| crystal | space group | case | experiment | functional | remark | computed bandgap [eV] |
|---|---|---|---|---|---|---|
| HfSSe | No. 160 | - | - | PBE+D3(BJ) | doubtful: the gap is so narrow that the bands may be crossed or inverted | 0.12 |
| LaScAl2O6 | R32 | at 7.5 GPa | - | LAK | - | 4.45 |
| In2GaAlAs4 | Pmm2 | - | - | HSE06 | - | 1.13 |
| rhombohedral WS₂ | - | -4.5% equibiaxial strain in (0001) | unstrained WS2 (3R, R3m): optical gap = 2.07 eV | MS2 | - | 1.16 |
| Ca₂BiTaO₆ | No. 87 | lattice fixed to that of Sr₂BiTaO₆ | - | HSE06@PBE | - | 3.83 |
| WMoO₆ | No. 38 | at 1.5 gigapascals | - | HSE06@PBE | - | 2.99 |
| In6Sb5N | P31m | -2.4% biaxial strain in the (0001) plane | - | SCAN | - | 0.00 |
| LaYAl₂O₆ | No. 121 | uniaxial strain ε = -4.5% along [001] | - | PBE | - | 3.91 |
| Ge₂VBiS₅ | No. 156 | - | - | LDA+U | - | 0.45 |
| hexagonal InGaO₃ | No. 194 | - | InGaO3 (β-Ga2O3 type, C2/m): band gap = 3.3 eV (approximate) | HSE03 | - | 3.04 |
| simple cubic Bi | - | at 0.5 gigapascals | Bi (phase not stated): band gap = 0.8 eV (monolayer, planar honeycomb bonded to SiC(0001), topologically nontrivial gap) | RPBE | - | 0.00 |
| ZrCr3N4 | Cmmm | at 6 GPa | - | PBE | - | 0.00 |
| B20 FeSi | - | - | band gap = 0.06 eV (cubic, approximate, below 100 K; gap closes at higher temperature) | PBEsol | doubtful: the gap is so narrow that the bands may be crossed or inverted | 0.13 |
| Pb₂SnTiO₆ | No. 99 | - | - | B3LYP | - | 3.62 |
| Mg₂ZnO₃ | No. 164 | - | - | PBE0@PBE | - | 4.75 |
| La₄Y₂O₉ | No. 12 | -1.5% equibiaxial strain in (100) | - | PBEsol | - | 3.66 |